compound & system & method & remark & average phonon energy for electron capture in charge state 0 [meV] \\
\hline
zinc-blende GeSi & Ag_{Ge} & HSE06 & unreliable, as a larger cell changes the relaxation energy greatly & 32 \\